DFT results

HfTi3 (Cmcm)
functional: HSE06
remark: doubtful: it includes the strain energy of another functional's geometry
formation energy: 0.0 eV/atom

Ge2BiSbTe5 (R3m, no. 160)
functional: r2SCAN+rVV10
formation energy: -0.1 eV/atom

CsRb2Ir3S6 (Cm), +2% biaxial strain in the (001) plane
functional: PBEsol
calculated smallest direct gap: 1.384 eV

MoSeTe (R3m), +3% biaxial strain in the (0001) plane, other dimensions held
functional: HSE06
calculated smallest direct gap: 1.541 eV

AuCs2F (R-3m, no. 166)
functional: WC
hole mass (harmonic mean over directions): 2.442 m_e
shear modulus (Hill average): 6.44 GPa
Young's modulus (Hill average): 17.07 GPa
elastic constant C11: 21.38 GPa
elastic constant C12: 11.10 GPa

SnCu3 (P63/mmc, no. 194), (11-20) plane strained biaxially by +1.5%
functional: HSE06
lowest optical phonon at the zone centre (negative if imaginary): 85.48 cm⁻¹

In2NBi (P4/nmm, no. 129)
functional: HSE06
calculated band gap: 0.0 eV

ordered Hf0.5Zr0.5GeO4 (I-4, no. 82)
functional: PET-MAD-S 1.6 (machine-learned potential)
lowest optical phonon at the zone centre (negative if imaginary): 150.7 cm⁻¹
mean lattice thermal conductivity at 300 K: 10.29 W/(m K)
lattice thermal conductivity across the c axis at 300 K: 11.94 W/(m K)
lattice thermal conductivity along the c axis at 300 K: 7.007 W/(m K)
mean lattice thermal conductivity at 300 K with a single isotope of each element: 10.42 W/(m K)

ScAg2Ge (P4/mmm, no. 123)
functional: rVV10
density of states within about 0.2 eV of the Fermi level: 0.621 states/eV per atom

BaHSBr (P63mc, no. 186)
functional: r2SCAN
lowest optical phonon at the zone centre (negative if imaginary): 38.98 cm⁻¹
mean electronic relative permittivity: 3.086
long-wavelength refractive index (mean over directions): 1.757
birefringence (extraordinary less ordinary index): -0.072

ZrW2C (P63/mmc)
functional: PBEsol
bulk modulus: 222 GPa

HfScCu (P4/mmm)
functional: HSE06
lowest optical phonon at the zone centre (negative if imaginary): 44.45 cm⁻¹

AuPtRhY (Pmmm, no. 47)
functional: PBEsol
remark: without LO-TO splitting
highest zone-center phonon frequency: 200 cm-1

CdHg6S7 (R3m)
functional: PET-MAD-S 1.6 (machine-learned potential)
formation energy: -0.3 eV/atom

MnLaSbO6 (P312, no. 149), -3% (10-10) biaxial strain, out-of-plane dimension fixed
functional: optB86b-vdW+U
largest spin moment on one atom: 2.950 μB

ordered ScTe1.75Se0.25 (Cm, no. 8)
functional: HSE06
volume: 26 Å³/atom

BiRhNb (F-43m, no. 216)
functional: HSE06
density of states within about 0.4 eV of the Fermi level: 0.614 states/eV per atom
spin polarisation near the Fermi level: 85.59 %
largest spin moment on one atom: 0.852 μB

ordered MgSiP0.5SbAs0.5 (C2, no. 5)
functional: HSE06
calculated band gap: 1.3 eV

VTa (Cmmm), on the lattice of VMo
functional: PBEsol+DMFT
calculated band gap: 0.0 eV

ordered Sc0.5Ga0.25Al0.25N (P4/mmm, no. 123)
functional: r2SCAN50
calculated smallest direct gap: 4.906 eV

Cd2I3Cl3 (C2), +3% biaxial strain in the (001) plane, other dimensions held
functional: PBEsol
remark: without LO-TO splitting
highest zone-center phonon frequency: 261 cm-1

CdSnTe2 (P3m1, no. 156)
functional: r2SCAN+rVV10
remark: without LO-TO splitting
highest zone-center phonon frequency: 175 cm-1

ZrAgAu (I4mm)
functional: AM05
formation energy: -0.4 eV/atom

MoTi3Si2 (Cmmm, no. 65)
functional: SCAN
remark: doubtful: it includes the strain energy of another functional's geometry
formation energy: -0.6 eV/atom

C15 ZrCr2 (Fd-3m, no. 227)
functional: PBEsol
density of states within about 0.2 eV of the Fermi level: 0.681 states/eV per atom

AlPtGe (F-43m, no. 216), constrained to the PtAlSn lattice
functional: PBEsol
lowest optical phonon at the zone centre (negative if imaginary): 125.3 cm⁻¹

SnZnPAs (R3m, no. 160)
functional: r2SCAN
remark: doubtful: the gap is so narrow that the bands may be inverted
mean electron effective mass: 0.05 m_e

Mg2AsN3 (Cmc21, no. 36)
functional: PET-MAD-S 1.6 (machine-learned potential)
lowest optical phonon at the zone centre (negative if imaginary): 190.5 cm⁻¹
mean lattice thermal conductivity at 300 K: 39.33 W/(m K)
mean lattice thermal conductivity at 300 K with a single isotope of each element: 40.56 W/(m K)

NaH3N3C3O3Cl (R3m, no. 160), (0001) plane strained biaxially by -2.25%
functional: PBEsol
static dielectric constant: 4

Cu3Ti (Fm-3m, no. 225)
functional: r2SCAN
volume: 13 Å³/atom

Zn6CuHf (P4/mmm, no. 123)
functional: PBEsol
elastic constant C33: 150.3 GPa
elastic constant C44: 64.83 GPa
Poisson's ratio (Hill average): 0.315
longitudinal speed of sound in a polycrystal: 4.413 km/s
transverse speed of sound in a polycrystal: 2.293 km/s
elastic Debye temperature: 314.6 K

Ag4AlTa (F-43m, no. 216)
functional: r2SCAN
density: 9.992 g/cm³
mean distance to the nearest neighbour: 2.808 Å
lattice constant a: 7.519 Å
mean distance from the Ag site to its 6 nearest neighbours: 2.658 Å